DFT results

Q: What does r2SCAN+rVV10 give for Sb(HF2)F4 (space group C2/m)?
A: The electron mass (normal to the ab plane) is 0.77 m_e, the electron mass (along b) is 0.95 m_e and the electron mass (along a) is 0.96 m_e.

Q: What does r²SCAN give for Sc8IrAu2 (space group C2/m)?
A: The shear modulus is 43.3 GPa, the Young's modulus is 112 GPa, the Poisson ratio is 0.29, the density is 6.75 g/cm³, the hydrostatic bulk modulus is 88.8 GPa and the universal anisotropy index is 0.35.

Task: estimate the r2SCAN+rVV10 result for orthorhombic Ba₂BiSbTe₅ (space group No. 36).
Answer: computed band gap with spin-orbit coupling 0.00 eV

Task: estimate the r2SCAN+rVV10 result for tetragonal Na₄HgBr₄ (space group No. 87).
Answer: electron mass (in the ab plane) 0.79 m_e and electron mass (along c) 1.0 m_e

Q: What does r²SCAN give for Sc3Zr4Ti (space group Pmm2)?
A: The bulk modulus is 78 GPa.

Task: estimate the r²SCAN result for monoclinic Rb₂Al₂P₂O (space group No. 12).
Answer: electron density of states mass 0.62 m_e, effective density of conduction states at 300 K 1.2e+19 per cm³, distance to the next conduction band 0.66 eV, hole mass 0.81 m_e, hole density of states mass 5.1 m_e and effective density of valence states at 300 K 2.9e+20 per cm³

Q: What does r2SCAN+rVV10 give for monoclinic FrGa₃Cl₈ (space group No. 12)?
A: The volume is 31.4 Å³ per atom.

Q: What does r2SCAN+rVV10 shifted to the HSE06 gap give for monoclinic C₃₄H₂₂S₄ (space group No. 12)?
A: The refractive index at 589 nm (at 34° from c) is 3.32, the refractive index at 589 nm (along b) is 0.03 and the refractive index at 589 nm (at 24° from a) is 1.69.

Task: estimate the r²SCAN result for NaTlHgF6 (space group P42nm).
Answer: nearest neighbours (Tl–F) 2.17 Å, nearest neighbours (Na–F) 2.25 Å and nearest neighbours (Hg–F) 2.27 Å

Q: What does r2SCAN+U give for monoclinic Sm₂MnTiO₆ (space group No. 14)?
A: The mean Bader charge (Sm) is 2.19 e, the mean Bader charge (Mn) is 1.53 e, the mean Bader charge (Ti) is 2.35 e and the mean Bader charge (O) is -1.38 e.

Task: estimate the r²SCAN result for rhombohedral Mg₂Ni₃Ir (space group No. 166).
Answer: mean Bader charge (Mg) 1.62 e, mean Bader charge (Ni) -0.50 e and mean Bader charge (Ir) -1.75 e

Task: estimate the HSE06 result for monoclinic LaPuNBr₃ (space group No. 12).
Answer: computed least direct gap 2.37 eV

Task: estimate the HSE06 result for monoclinic CsGaTe₂ (space group No. 15).
Answer: computed least direct gap 2.29 eV, computed band gap with spin-orbit coupling 2.09 eV and computed least direct gap with spin-orbit coupling 2.09 eV

Task: estimate the r2SCAN+rVV10 result for SrCl2·6H2O (space group P321).
Answer: quadrupole coupling size (Cl) 4.69 MHz and highest NQR line (Cl) 2.35 MHz

Q: What does r2SCAN + SOC give for triclinic RbH₃P₂O₆ (space group No. 2)?
A: The valence spin splitting is 0.00 meV, the valence spin splitting coefficient α is 0.00 eV Å, the conduction spin splitting is 0.00 meV and the conduction spin splitting coefficient α is 0.00 eV Å.

Q: What does r2SCAN+rVV10 give for monoclinic TaNb₂S₆ (space group No. 12)?
A: The volume is 20.0 Å³ per atom.

Q: What does HSE06 give for monoclinic Sr₂Mg₃F₁₀ (space group No. 12)?
A: The computed least direct gap is 9.21 eV and the computed band gap with spin-orbit coupling is 9.21 eV.

Task: estimate the r²SCAN result for K3Ba2RuO6 (space group C2/m).
Answer: energy above hull 36 meV/atom, cohesive energy 4.41 eV/atom and density 4.62 g/cm³

Task: estimate the r²SCAN result for Rb2IrCl2F4 (space group C2/m).
Answer: nearest neighbours (Ir–F) 1.94 Å, nearest neighbours (Ir–Cl) 2.34 Å and nearest neighbours (Rb–F) 2.91 Å

Task: estimate the r²SCAN result for tetragonal Y₂Ru₅InSi₂ (space group No. 127).
Answer: interband ε2 (3 eV) 16 and interband ε2 (5 eV) 9.9

Q: What does r²SCAN give for MgAg6Ge (space group P4/mmm)?
A: The quadrupole coupling size (Ge) is 8.82 MHz and the highest NQR line (Ge) is 1.47 MHz.

Q: What does r2SCAN + SOC give for monoclinic RbYP₂O₇ (space group No. 14)?
A: The valence spin splitting is 0.00 meV, the valence spin splitting coefficient α is 0.00 eV Å, the conduction spin splitting is 0.00 meV and the conduction spin splitting coefficient α is 0.00 eV Å.

Q: What does r²SCAN give for tetragonal Mg₄Pt₃Zn (space group No. 139)?
A: The states at Fermi level with spin-orbit coupling is 0.30 per eV per atom and the cohesive energy with spin-orbit coupling is 3.66 eV/atom.

Q: What does r2SCAN+rVV10 give for monoclinic Ni₂CrTe₃ (space group No. 11)?
A: The mean Bader charge (Ni) is -0.03 e, the mean Bader charge (Cr) is 0.92 e and the mean Bader charge (Te) is -0.29 e.

Q: What does r²SCAN give for tetragonal Hf₂Co₂PdAl₅ (space group No. 127)?
A: The mean interband ε2 from 800 to 2500 nm is 43.

Q: What does r²SCAN give for cubic ordered W₀.₅Mo₀.₅ (space group No. 227)?
A: The shear modulus is 142 GPa, the Young's modulus is 367 GPa, the Poisson ratio is 0.29, the density is 14.7 g/cm³, the hydrostatic bulk modulus is 297 GPa and the universal anisotropy index is 0.13.

Task: estimate the r2SCAN+rVV10 result for monoclinic CrRhTe₄ (space group No. 10).
Answer: elastic constant (C44) 19.2 GPa, elastic constant (C55) 17.8 GPa, elastic constant (C66) 16.3 GPa, elastic constant (C15) 0.0 GPa, elastic constant (C25) 8.3 GPa and elastic constant (C35) -10.1 GPa

Task: estimate the r2SCAN+rVV10 result for tetragonal Sr₂Pt₄SnBi₃ (space group No. 115).
Answer: permittivity at 633 nm (ε1) -4.4 and permittivity at 633 nm (ε2) 17

Q: What does r2SCAN+U give for monoclinic Sr₂CeTaO₆ (space group No. 14)?
A: The sizes of spin moments (with spin-orbit coupling, Ce) is 0.92 μB and the net spin moment (with spin-orbit coupling) is 0.99 μB per formula unit.

Q: What does r²SCAN give for monoclinic Sc₆NiGa₃ (space group No. 11)?
A: The mean Bader charge (Sc) is 1.33 e, the mean Bader charge (Ni) is -2.56 e and the mean Bader charge (Ga) is -1.81 e.

Q: What does r2SCAN+rVV10 give for monoclinic technetium trichloride (space group No. 12)?
A: The mean Bader basin volume (Tc) is 12.9 Å³ and the mean Bader basin volume (Cl) is 24.1 Å³.

Q: What does r2SCAN+rVV10 give for monoclinic C₆H₆N₂O₂ (space group No. 14)?
A: The mean electron effective mass is 1.50 electron masses.